Computed values

GFN1-xTB (tight binding) gives InAl3As4 [I4/mmm] an elastic stiffness c11 of 251.2 GPa, an elastic stiffness c12 of 24.38 GPa, an elastic stiffness c13 of 13.18 GPa, an elastic stiffness c33 of 250.5 GPa and an elastic stiffness c44 of -6.48 GPa.
MACE-MPA-0 (machine-learned potential) gives MnNi5Ga2 [I4/mmm] (remark: not the ground state) an elastic stiffness c11 of 294.9 GPa, an elastic stiffness c12 of 41.35 GPa, an elastic stiffness c13 of 153.5 GPa, an elastic stiffness c33 of 199.5 GPa and an elastic stiffness c44 of 106.5 GPa.
DFT (PBEsol) predicts that Ba2ZnSeO6 [Fm-3m] has an elastic stiffness c11 of 173.0 GPa, an elastic stiffness c12 of 111.9 GPa and an elastic stiffness c44 of 94.93 GPa.
SevenNet-0 (machine-learned potential) gives Cs2O [R-3m] an elastic stiffness c11 of 21.34 GPa, an elastic stiffness c12 of 8.22 GPa, an elastic stiffness c13 of 0.00 GPa, an elastic stiffness c33 of 0.00 GPa and an elastic stiffness c44 of 0.00 GPa.